Within r2SCAN, wurtzite AlN with Gd on 4.17% of the cation sites (stress-free, one quasi-random Al46Gd2N48 cell, uniform polarization reversal through the layered hexagonal structure) (remark: not checked against measurements) is found to have a barrier height for polarization switching of 244.3 meV per formula unit and an energy difference between the reversed and initial states at fixed dopant positions of 0.0 meV per formula unit.

Mo(CO)6 adsorbed on a full inhibitor layer of iodoethane (bound by EtI + H* → C2H5* + HI; 4.5 per nm²), less one molecule per cell, on amorphous Al₂O₃ with 7.2×10¹⁴ OH/cm² (supercell area 1.11 nm², p_gas = 10 Pa) was studied in transition-state theory on rev-vdW-DF2//r2SCAN+rVV10 (remark: not checked against measurements; one patch of a glass that a learned potential made; the slab has a lower form; with estimated vibrations), where its base-10 logarithm of the equilibrium fractional coverage of the intact adsorbate at 250 °C, without reactions equals -8.9.

atomic O adsorbed on Mo(110) precovered with 1.7 (CH3)3CN per nm² (1.75 nm² cell) was studied in optB88-vdW//rev-vdW-DF2 (remark: the same calculation in rev-vdW-DF2 missed its lab check on clean surfaces), where its formation energy relative to H₂O(g) and H₂(g) equals -1.98 eV.

Within r2SCAN on HSE06 geometries, the Fᵢ–Hᵢ pair in gallium nitride (GaN) (charge +1, spin 1/2, about C1 symmetry, nucleus: H with 1 N at 1.02 Å, part of the defect, 1.02 Å from the atom with the most spin) (remark: a lower, rearranged state exists) is found to have an A_iso(¹H) of -53.0 MHz, a T(¹H) (A∥ = A_iso + 2T) of 27.6 MHz and a spin-up minus spin-down electron count in the atom's Voronoi cell of 0.043 electrons.